Ga vacancy with added 3 H near the interface of amorphous SiO2 on amorphous InGaZnO4, depth in a-InGaZnO4 = 2.6 Å, relative to interface 1
functional: TASK
remark: one site in one model; one charge is only metastable; the glass itself may hold the carrier; the passivant doesn't stay bonded at the defect; includes a wider rearrangement of the stack; an unsure charge correction; the same calculation in HSE06 missed its lab check
ε(+6/+5) − E_VBM, a-InGaZnO4: -0.67 eV
ε(+5/+2) − E_VBM, a-InGaZnO4: -0.25 eV
ε(+4/+2) − E_VBM, a-InGaZnO4: -0.52 eV

substitutional aluminum (Al_Ga) with additional fluorine near the a-HfO2/a-InGaZnO4 heterointerface, depth in a-InGaZnO4 = 1.0 Å, relative to interface 1
functional: HSE06
remark: one site in one model; a metastable level; the glass itself may hold the carrier; the passivant doesn't stay bonded at the defect; includes a wider rearrangement of the stack; involves a charge at which the stack's own anions bond to each other; this method missed its lab check
ε(+1/0) − E_VBM, a-InGaZnO4: 2.41 eV

substitutional nitrogen (N_O) with additional hydrogen near the a-Al2O3/a-InGaZnO4 heterointerface, depth in a-InGaZnO4 = 0.6 Å, relative to interface 2
functional: TASK
remark: one site in one model; a metastable level in HSE06; the glass itself may hold the carrier; the passivant doesn't stay bonded at the defect; the same calculation in HSE06 missed its lab check
ε(+2/+1) − E_VBM, a-InGaZnO4: 0.55 eV
ε(+1/0) − E_VBM, a-InGaZnO4: 0.02 eV